Calculated properties

formula	case	method	remark	C_Q (e²qQ/h) of ¹⁷O [MHz]
amorphous InGaZnO<sub>4</sub>	O atom (bonded to 1 In, 2 Ga and 1 Zn; to 1 In and 2 Ga without the defect; 2.90 Å from the defect) at interstitial H (charge -1; as H on metal; nearest metals In at 2.1 Å, In at 2.1 Å, Zn at 2.7 Å, Ga at 2.7 Å and In at 2.7 Å)	HSE06 on r²SCAN geometries	such values missed their lab check; a learned potential made the glass; usually not the lowest form at this charge; the sign means little, as η is near 1	3.95